Calculated properties

According to r2SCAN meta-GGA, neutral Co$_\text{Mn}$ in tetragonal Mn$_{2}$CoAl$_{3}$ in #123 (24-atom host supercell) has an average outward movement of the atoms coordinating the defect site of -0.006 Å and a maximum atomic displacement in the host lattice of 0.017 Å.

At the mBJ level, neutral Na$_\text{i}$ in rhombohedral Na$_{3}$InCl$_{6}$ in #148 (30-atom host supercell) shows a net spin magnetisation per cell of 1 μB and a highest spin moment of any atom of 0.569 μB.